vacancy-compensated La-doped Pca2₁ Hf0.5Zr0.5O2, La on 12.5% of cation sites and vacancies on 3.12% of O sites, clamped to the polar phase's (111) plane at 0% biaxial strain, in its own lowest orientation, one quasi-random Hf14Zr14La4O62 cell by HSE06 on r2SCAN+rVV10 geometries (remark: not checked against measurements) -> calculated band gap (counting any defect levels) 5.36 eV
Y-doped layered hexagonal AlN (8.33% of cation sites, layers held flat), clamped to the wurtzite phase's (0001) plane at +2% biaxial strain, one quasi-random Al44Y4N48 cell by DFT-LDA (remark: the same calculation in HSE06 missed its lab check) -> calculated band gap (counting any defect levels) 2.59 eV
vacancy-compensated Ca-doped Pca2₁ Hf0.75Zr0.25O2, Ca on 3.12% of cation sites and vacancies on 1.56% of O sites, stress-free, one quasi-random Hf23Zr8CaO63 cell by HSE06 on r2SCAN+rVV10 geometries (remark: not checked against measurements) -> calculated band gap (counting any defect levels) 5.06 eV
SnS-type SnSiSeTe monolayer with Si and Te on top and Sn and Se on the bottom, relaxed from a polar start by HSE06 on r2SCAN+rVV10 geometries (remark: not checked against measurements; another form is lower than the polar one) -> calculated band gap 0.80 eV
TiO2 in the rutile structure with 4 Sb in place of Ti and 1 vacant Ti site for every 12 formula units, lowest arrangement found, stress-free, space group Pmm2 by HSE06 on r2SCAN+rVV10 geometries (remark: not checked against measurements; the rutile cell can't hold a distortion that may lower it) -> calculated band gap 3.53 eV
tetragonal (P42/nmc) Hf0.5Zr0.5O2 with Y on 9.38% of the cation sites and V on 9.38% of the cation sites, stress-free, one quasi-random Hf13Zr13Y3V3O64 cell by r2SCAN+rVV10 (remark: not checked against measurements) -> calculated band gap (counting any defect levels) 2.46 eV
polar orthorhombic (Pca21) ZrO2, (101) film at -1% biaxial strain, uniform polarization reversal with oxygen crossing the cation planes, through Pbcm by HSE06 on r2SCAN+rVV10 geometries -> calculated band gap (at the transition state) 5.52 eV
AlN:Mg,Ti (16.7 and 16.7 cat%, respectively), layered hexagonal structure with the layers fixed flat, clamped to the wurtzite phase's (0001) plane at +3% biaxial strain, one quasi-random Al32Mg8Ti8N48 cell by DFT-LDA (remark: the same calculation in HSE06 missed its lab check) -> calculated band gap (counting any defect levels) 0.39 eV
monoclinic (P21/c) ZrO2 with Mg on 3.12% of the cation sites, compensating vacancies on 1.56% of the O sites and uncompensated vacancies on 1.56% of the O sites, stress-free, one quasi-random Zr31MgO62 cell by HSE06 hybrid DFT (remark: not checked against measurements) -> calculated band gap (counting any defect levels) 2.43 eV
layered hexagonal (held flat) AlN with Mg on 12.5% of the cation sites and Zr on 12.5% of the cation sites, with the dopants confined to every second basal plane, stress-free, Al36Mg6Zr6N48 cell by HSE06 on r2SCAN+rVV10 geometries (remark: this method missed its lab check) -> calculated band gap (counting any defect levels) 2.38 eV
Be/Si co-doped zinc-blende GaN (4.17% Be and 4.17% Si, as fractions of cation sites), stress-free, one quasi-random Ga44Be2Si2N48 cell by HSE06 on r2SCAN+rVV10 geometries (remark: this method missed its lab check) -> calculated band gap (counting any defect levels) 3.14 eV
AlN in the NaCl (B1) structure containing 4.17% beryllium and 4.17% silicon on the metal sites, stress-free, one quasi-random Al44Be2Si2N48 cell by r2SCAN+rVV10 (remark: the same calculation in HSE06 missed its lab check) -> calculated band gap (counting any defect levels) 4.74 eV